When the (10-11) surface of WRh3 in P63/mmc (6.4 Å film) is calculated with GGA-PBEsol, the vacuum work function is 4.7 eV. When a neutral S vacancy (site 3 of 3) in Ni2GaS3 in Cc (36-atom cell, from the pure elements) is calculated with r²SCAN, the E_form is 2.9 eV. When Se substituting for Te (next to 1 Cd and 3 Zn) in Cd2Zn2S3Te in P3m1 (1 in 6) is calculated with HISS (remark: doubtful), the computed largest eigenvalue gap in the neighborhood of the Fermi level is 0.757 eV. We ran GGA-PBEsol on ordered Sc2Te1.75Se1.25 in Pm and found that its volume per atom is 23 Å^3/atom. When a thin film exposing the (10-10) face of In2Rh (film thickness ~13 Å) is calculated with HSE, the density of states N(E) averaged over approximately EF ± 0.2 eV is 0.364 states/eV per atom. When Si at the As position (Si_As) (next to 2 As and 8 V) in V5As3 in C2/c (sublattice concentration 1/12) is calculated with GGA-PBEsol, the substitution energy is -1.1 eV. We ran GGA-PBEsol on AlAu2 (001) in Pnma (slab thickness = 13.3 Å) and found that its vacuum work function is 4.9 eV. When a neutral Ge vacancy (next to 4 Sn) in SnGe in P-4m2 (32-atom cell) is calculated with EV93, the density of states N(E) averaged over approximately EF ± 0.4 eV is 0.216 states/eV per atom. We ran HSE on ZnSc3N in R-3c and found that its computed band gap Eg is 0.0 eV. We ran r²SCAN on ordered NbW0.5Mo0.5 (110) in P4/mmm (slab thickness = 9.0 Å) and found that its vacuum work function is 4.6 eV. We ran DFT-LDA on thoreaulite (SnTa2O6) and found that its computed largest eigenvalue gap in the neighborhood of the Fermi level is 2.167 eV and its computed occupied-unoccupied gap is 2.167 eV. When a neutral N vacancy (V_N) (site 1 of 2) in NbHf3Sc2N6 in C2/m (36-atom supercell) is calculated with GGA-PBEsol, the density of states N(E) averaged over approximately EF ± 0.4 eV is 0.274 states/eV per atom. We ran r2SCAN+D3(BJ)+SOC on a neutral vanadium vacancy (Vac_V) (next to 8 V) in MoV3 in Fm-3m (32-atom supercell) and found that its density of states N(E) averaged over approximately EF ± 0.4 eV is 1.276 states/eV per atom. We ran r2SCAN+rVV10 on Nb at the vanadium position (Nb_V) in VMgO3 in Cmcm (sublattice concentration 1/8) and found that its substitution energy is 0.5 eV. We ran MACE-MPA-0 (machine-learned potential) on the (10-10) surface of W2Co3Ni3 in R32 (7.7 Å film) and found that its surface energy per unit area is 2.7 J m-2. When a neutral O interstitial in CdSn3Zn2O6 in Cm (24-atom cell) is calculated with r2SCAN+D3(BJ), the greatest distance moved by any host atom is 0.441 Å. When a neutral interstitial B atom (B_i) in Zn3Mg4 in R-3 (28-atom supercell) is calculated with GGA-PBEsol, the density of states N(E) averaged over approximately EF ± 0.4 eV is 0.323 states/eV per atom. We ran GGA-PBEsol on Ti at the Hf position (Ti_Hf) (3-fold site) in ordered Hf2Se0.5S0.5 in P-6m2 (sublattice concentration 1/16) and found that its substitution energy is 0.2 eV. We ran GGA-PBEsol on Zn3SSe2 in I-4m2 and found that its E_form is -0.7 eV per atom. We ran HSE on AgPt (0001) in P-3m1 (slab thickness = 9.5 Å) and found that its computed band gap Eg is 0.0 eV. When Cu6La2P3 (10-10) in P-62m (slab thickness = 18.5 Å) is calculated with r²SCAN, the average nearest-neighbor distance ⟨dNN⟩ is 2.450 Å, the vertical distance between the film's topmost and bottommost nuclei is 17.12 Å and the shortest interatomic distance is 2.264 Å. When the (001) surface of CoCu2Al8 in C2/m (14.9 Å film) is calculated with HSE, the computed band gap Eg is 0.0 eV. When fcc Fe in Fm-3m is calculated with GGA-PBEsol, the density of states N(E) averaged over approximately EF ± 0.4 eV is 1.623 states/eV per atom and the maximum spin magnetic moment on a single atom is 0.000 Bohr magnetons. In experiments on Fe (Fm-3m), the ordered moment is 0.7 μB (γ (fcc), for Fe, approximate, metastable γ-Fe at low temperature). We ran GGA-PBEsol on a neutral interstitial B atom (B_i) in RhLa2Ge in Amm2 (24 atoms per supercell, pure elements as reference) and found that its E_form is 0.1 eV.